First-principles data

Calculations on H$_{2}$S adsorbed on β-Si$_{3}$N$_{4}$(0001) carrying 6.0 F atoms and 6.0 NH groups per square nanometre (coverage 0.67 per nm², intact) with r2SCAN+rVV10 yield a net QTAIM charge of the adsorbate of 0.04 e and a change in vacuum level on adsorption of -0.13 eV. Calculations on antipolar orthorhombic (Pbca) ZrO2 with Ba on 9.38% of the cation sites and compensating vacancies on 4.69% of the O sites (stress-free, one quasi-random Zr29Ba3O61 cell) with r2SCAN+rVV10 yield an average QTAIM atomic charge of Ba of 1.54 e, an average QTAIM atomic charge of Zr of 2.67 e and an average QTAIM atomic charge of O of -1.35 e. With HSE06 ΔSCF on r2SCAN geometries, we obtain for an O atom (neighbours In at 2.10 Å (which has 6 O), In at 2.11 Å (6 O), Zn at 2.20 Å (4 O), Zn at 2.22 Å (4 O); 2.58 Å from the defect) at interstitial H (charge -1; as H on metal; nearest metals Zn at 1.7 Å, Zn at 1.8 Å, Zn at 1.9 Å, In at 3.3 Å and In at 3.3 Å) in amorphous In-Ga-Zn oxide (In:Ga:Zn = 5:1:3) (remark: not checked against measurements; a learned potential made the glass; usually not the lowest form at this charge; without the cell's charged background, about 0.2 eV higher per unit of positive charge) an O 1s chemical shift in binding energy, referenced to the average of all O sites in the defect-free film of -0.79 eV. With PBEsol ΔSCF on r2SCAN geometries, we obtain for a complex of Al substituting for Zn and Al substituting for Ga in monoclinic indium gallium zinc oxide (space group P2/m) (Ga and Zn ordered in rows, charge +1, atom: O with 2 Al at 1.80 to 1.83 Å and 1 Zn at 2.03 Å, 1.8 Å from the defect) (remark: such values missed their lab check) an O 1s core-level shift relative to the same site in the perfect crystal of 0.57 eV and an O 1s XPS chemical shift vs. the mean of all oxygen sites in the defect-free crystal of 0.66 eV. Calculations on the etch step (*O)SiCl3 + HCl(g) + H2O(g) → *OH + H2O(g) + SiCl4(g) (HCl breaking the last Si-O back bond, with H2O as the proton's relay; once the site has reacted with 2 HCl) on amorphous SiO$_{2}$ surface bearing 4.1 OH per square nanometer (at the Si that starts bonded to O at 1.61, Cl at 2.01, Cl at 2.03 and Cl at 2.04 Å, whose 1.61 Å bond breaks, 1.45 nm² cell) with r2SCAN+rVV10 (remark: this method missed its lab check on barriers; a proton is already shared or passed in the adsorbed state; one patch of a glass that a learned potential made; one site of one small amorphous model; the surface is metastable, as it has a lower form) yield an activation energy E$_{a}$ with respect to the adsorbed reactant state of 1.29 eV and an overall E$_{a}$ (max. rise from any state to a later one, incl. desorption) of 1.44 eV. Calculations on amorphous In-Ga-O (In:Ga = 1:2) containing one interstitial H$_{2}$ molecule (mean over sites beside voids) with HSE06 (relaxed in HSE06) + transition-state theory with r2SCAN prefactors (remark: a learned potential made the glass; not checked against measurements) yield a log₁₀(k/s⁻¹), H$_{2}$ to M–H + hydroxyl via the lowest barrier, charge state 0, 100 °C of 3.5, a log₁₀(k/s⁻¹), H$_{2}$ to M–H + hydroxyl via the lowest barrier, charge state 0, 250 °C of 6.0 and a log₁₀(k/s⁻¹), H$_{2}$ to M–H + hydroxyl via the lowest barrier, charge state 0, 400 °C of 7.4. With PBEsol on rescaled r2SCAN geometries (VASP), we obtain for Se on Ge's site at the extrinsic stacking fault on (111) in cubic germanium (space group Fd$\bar{3}$m) (charge 0) (remark: not checked against measurements; the reference site may not be converged) a ΔE$_{seg}$ (site adjacent to the fault plane, nearest position, negative = segregation favored) of -0.141 eV. Calculations on an O atom (bonded to 2 In and 1 Ga at 1.86 to 2.19 Å) in a-In–Ga–Zn–O with cation ratio In:Ga:Zn = 3:1:1 (defect-free, quenched sample 2) with r2SCAN with semicore states (remark: such values missed their lab check; a learned potential made the glass) yield a C_Q(¹⁷O) of 4.79 MHz. Calculations on interstitial Sc in diamond cubic Si (space group Fd-3m) (charge +1, spin 1, about C3v symmetry, nucleus: Si with 4 Si at 2.32 to 2.35 Å, 4.83 Å from the atom with the most spin, mean of 3 alike) with HSE06 (remark: the ground state is unsure; the isotropic part lacks core polarization) yield a ²⁹Si isotropic hf coupling (A$_{xx}$ + A$_{yy}$ + A$_{zz}$)/3 of -9.06 MHz and an axial component b of the ²⁹Si hyperfine tensor (A∥ = a + 2b) of 0.23 MHz. With transition-state theory on RPBE with r2SCAN+rVV10's prefactor, we obtain for an isolated Mo adatom on W(110) whose top layer contains Ir at a fraction of 1/4 (remark: not checked against measurements; the added element's arrangement is assumed) a hopping rate per path in the easiest direction at 25 °C of 5.8e-08 s⁻¹, a hopping rate per path in the easiest direction at 100 °C of 0.00054 s⁻¹, a hopping rate per path in the easiest direction at 250 °C of 18 s⁻¹ and a hopping rate per path in the easiest direction at 400 °C of 5900 s⁻¹. Calculations on SiI$_{3}$N(C(CH$_{3}$)(NCH(CH$_{3}$)$_{2}$))(CH(CH$_{3}$)$_{2}$)* on Co/Si-terminated CoSi$_{2}$(110) with RPBE//rev-vdW-DF2 (remark: the same calculation in rev-vdW-DF2 missed its lab check; a lower, chelated state may have been missed) yield an E$_{ads}$ (negative if bound) of 0.90 eV and a ΔE$_{f}$ (references: CH$_{4}$(g), NH$_{3}$(g), SiH$_{4}$(g), HI(g), H$_{2}$(g)) of 7.41 eV. Calculations on MoCl5 adsorbed on a full inhibitor layer of (dimethylamino)trimethylsilane (bound by SiMe3(NMe2) + H* → SiC3H9* + C2H7N; 2.8 per nm²) on Cu$_{2}$O(100) slab with 5.6 bridge-bonded OH per nm² (native Cu oxide model) (1.43 nm² cell, gas at 10 Pa) with transition-state theory on HSE06-D3(BJ)//r2SCAN+rVV10 (remark: not checked against measurements; its electronic state is in doubt; the adsorbed precursor is ionized, so this holds only at about one per cell; with estimated vibrations) yield a log10 of the equilibrium fractional coverage of the molecular (non-dissociated) precursor state at 400 °C, ignoring its reactions of -7.5. Calculations on a surface O atom (bonded to 3 Ru, and to Ta of the adsorbate; 0.1 Å above the adsorbate-free surface's top heavy atom) beside intact adsorbed TaCl5 on Ru(0001)-p(2×2)-O (θ = 1/4, hcp sites) (coverage 0.99 per nm²) with r2SCAN+rVV10 yield a shortest O–Ru bond length of 2.05 Å, an O-Ru bond length (max) of 2.09 Å and a d(O–Ta_ads) of 2.01 Å. Calculations on the gas-phase reaction AlH2(NEt2) → AlH3 + EtN=CHMe with r2SCAN-D4//PBE0-D3(BJ) (remark: not checked against measurements; the saddle lies below the separated products) yield a ΔH‡ (298 K), one step of 117.6 kJ/mol. Calculations on the surface reaction NO(ads) → N(ads) + O(ads) on Ni/Si-terminated NiSi(111) with optB88-vdW//rev-vdW-DF2 (remark: not checked against measurements) yield a reaction energy relative to isolated adsorbed species, without coadsorbate interactions of -2.61 eV. With a collision-limit estimate on ωB97M(2)//PBE0-D3(BJ), we obtain for the gas-phase reaction TaCl(OH)4 → Ta(OH)4 + Cl (remark: not checked against measurements) a log10 of the upper limit to the high-pressure-limit rate constant (s⁻¹) at 200 °C of -30.5, a log10 of the upper limit to the high-pressure-limit rate constant (s⁻¹) at 300 °C of -22.1 and a log10 of the upper limit to the high-pressure-limit rate constant (s⁻¹) at 400 °C of -16.2. Calculations on interstitial H in α-quartz GeO2 (space group P3121) (charge 0, spin 1/2, about C1 symmetry, nucleus: O with 2 Ge at 1.74 to 1.82 Å, 1.82 Å from the atom with the most spin) with HSE06 (remark: this charge is never the stable one) yield an isotropic ¹⁷O HFCC of -75.9 MHz, an axial component of the ¹⁷O hyperfine tensor, (A∥ − A$_{iso}$)/2 of -28.5 MHz, a net spin within the atom's Voronoi cell of 0.166 electrons, a s-orbital spin population in the atom's PAW sphere of 0.009 electrons and a local p-channel spin population (PAW-sphere projection) of 0.137 electrons. Calculations on a pair of neutral Li and Si atoms in vacuum (lowest electronic state found, positive if the Si end is positive) with scalar-relativistic r2SCAN yield a dipole moment μ at an interatomic distance of 1.2 Å of -1.59 D, a dipole moment μ at an interatomic distance of 1.3 Å of -1.72 D, a dipole moment μ at an interatomic distance of 1.4 Å of -3.20 D, a dipole moment μ at an interatomic distance of 1.5 Å of -3.61 D, a dipole moment μ at an interatomic distance of 1.6 Å of -3.90 D and a dipole moment μ at an interatomic distance of 1.8 Å of -4.41 D. Calculations on a Zn atom (bonded to 5 O at 1.96 to 2.32 Å) in amorphous indium zinc oxide with an atomic In:Zn ratio of 1:3 (defect-free, quenched sample 4) with LAK on r2SCAN geometries (remark: such values missed their lab check; a learned potential made the glass) yield a C_Q(⁶⁷Zn) of -23.5 MHz. With RPBE, we obtain for a Si dangling bond (Si₂Ge back-bonds) near the interface of SiO$_{2}$ with Si$_{0.5}$Ge$_{0.5}$(001) strained to the Si lattice (0.8 Å into the Si0.5Ge0.5 from interface 2, total charge 0, reaction: Si• + H2O → Si-OH + H) (remark: one path at one site in one model; the released atom ends up bonded, not free; not checked against measurements) a forward reaction barrier of 1.04 eV, a barrier height for the reverse reaction of 1.60 eV and an energy difference between final and initial states, E$_{f}$ − E$_{i}$ of -0.55 eV. With scalar-relativistic r2SCAN, we obtain for a pair of neutral He and Rh atoms in vacuum (lowest electronic state found, the interaction energy over the bare nuclei's repulsion) (remark: not checked against measurements) a screening function at an interatomic distance of 0.07 Å of 0.571, a screening function at an interatomic distance of 0.1 Å of 0.474, a screening function at an interatomic distance of 0.125 Å of 0.409, a screening function at an interatomic distance of 0.15 Å of 0.355, a screening function at an interatomic distance of 0.2 Å of 0.278 and a screening function at an interatomic distance of 0.25 Å of 0.226. Calculations on an O atom (bonded to 2 Ga and 1 Zn at 1.81 to 1.99 Å) (the lower in coupling of 2 such) in amorphous gallium zinc oxide with an atomic Ga:Zn ratio of 1:2 (defect-free, quenched sample 1) with LAK on r2SCAN geometries (remark: such values missed their lab check; a learned potential made the glass) yield a C_Q(¹⁷O) of 4.57 MHz. With r²SCAN, we obtain for a free-standing 0.85 nm diameter [111] nanowire of cubic copper (space group Fm$\bar{3}$m) (31 atoms per repeat) a bond deficit of the ideal cut normalised to the bulk bond count (r$_{cut}$ = 3.03 Å) of 29 % and a share of atoms with fewer nearest neighbours than in the bulk (ideal cut) of 77 %. Calculations on a free-standing (101) slab of polar orthorhombic (Pca21) ZrO$_{2}$ with 8 cation layers (polar axis c, with 1 H2O taken up on each face and 1 × (H⁺ taken off on the positive face and H⁺ added on the negative face) per 37 Å² cell) with r2SCAN+rVV10 (remark: not checked against measurements; sensitive to the arrangement of H; the k-mesh can miss a band edge) yield an electron affinity E$_{vac}$ − E$_{C}$ (bulk E$_{C}$, surface with positive bound polarization charge) of 1.85 eV and a bulk-referenced electron affinity (negative polarization face) of 2.28 eV. With rev-vdW-DF2, we obtain for Al(acac)(CH3)2 adsorbed on Al-terminated θ-CuAl2(001) (acac: acetylacetonate) a minimum adsorbate–surface C–Al distance of 2.14 Å, a minimum adsorbate–surface O–Al distance of 1.89 Å, an internal Al-C bond length of the adsorbate of 1.97 Å, a maximum C–C bond distance in the adsorbate of 1.53 Å, a longest Al-O bond length in the adsorbate of 1.92 Å and a longest C-O bond length in the adsorbate of 1.49 Å. With PBE0-D3(BJ), we obtain for the gas-phase reaction GeH3(OEt) → GeH2 + EtOH a magnitude of the imaginary frequency at the transition state of 1473 1/cm, a TS Ge-H bond distance (cleaving bond) of 1.612 Å, a TS Ge-O bond distance (cleaving bond) of 1.996 Å and an O···H separation in the TS structure for the nascent bond of 1.381 Å. Calculations on the gas-phase reaction Al(iBu)Cl2 → AlHCl2 + Me2C=CH2 with CCSD(T)//PBE0-D3(BJ) (remark: the same calculation in ωB97M-V missed its lab check) yield a ΔH‡ (298 K), one step of 123.8 kJ/mol. Calculations on monoclinic (P21/c) ZrO2 with La on 6.25% of the cation sites, Y on 6.25% of the cation sites and compensating vacancies on 3.12% of the O sites (stress-free, one quasi-random Zr28La2Y2O62 cell) with HSE06 on r2SCAN+rVV10 geometries (remark: not checked against measurements; the polar phase is strongly distorted) yield an energy referenced to the polar Pca21 structure of -26.7 meV per formula unit. Calculations on tetrakis(tert-butoxo)hafnium adsorbed on a full inhibitor layer of bis(dimethylamino)dimethylsilane (bound by SiMe2(NMe2)2 + H* → SiC4H12N* + C2H7N; 1.7 per nm²), less one molecule per cell, on amorphous HfO$_{2}$ surface bearing 6.7 OH groups per nm² (1.19 nm² cell) with rev-vdW-DF2//r2SCAN+rVV10 (remark: not checked against measurements; crowded by its periodic images; one patch of a glass that a learned potential made) yield an adsorption energy for molecular (undissociated) adsorption, negative if favorable of -1.16 eV. With CCSD(T)//ωB97X-D3(BJ), we obtain for the gas-phase ion-pair formation e⁻ + Al(allyl) → Al⁺ + allyl⁻ + e⁻ (remark: not checked against measurements) a 0 K thermochemical threshold energy of 8.15 eV. With r²SCAN, we obtain for Pca2_1 ZrO$_{2}$:(Y,Ga) with 3.12% Y and 3.12% Ga on the cation sublattice and 1.56% charge-compensating V_O on the O sublattice (stress-free, one quasi-random Zr30YGaO63 cell, single domain, axis 1 the long one and 3 along the polarization as counted from fluorite) (remark: not checked against measurements) a 33 component of the piezoelectric strain tensor d of -1.3 pm/V, a 31 component of the piezoelectric strain tensor d of -2.9 pm/V, a 32 component of the piezoelectric strain tensor d of -2.9 pm/V, a 15 component of the piezoelectric strain tensor d of -2.6 pm/V, a 24 component of the piezoelectric strain tensor d of 11.0 pm/V and a d33,f (clamped film, along c) of -3.08 pm/V. Calculations on the reaction Ru(tmm)(CO)3 → C7H5O3Ru* + H* (by C-H scission; Ru(tmm)(CO)3 = tricarbonyl(trimethylenemethane)ruthenium) at a full inhibitor layer of bis(dimethylamino)dimethylsilane (bound by SiMe2(NMe2)2 → SiC6H17N2* + ½ H2; 0.7 per nm²) on Co (0001), bare (1.47 nm² cell) with rev-vdW-DF2//r2SCAN+rVV10 (remark: not checked against measurements) yield a transition-state energy relative to the separated reactants of -1.71 eV, a reaction barrier from the adsorbed state of 0.46 eV, an E$_{TS}$(inhibited) − E$_{TS}$(uninhibited), each at its best site of 0.48 eV and a ΔE$_{r}$ for forming the adsorbed products from the non-interacting reactants of -2.17 eV.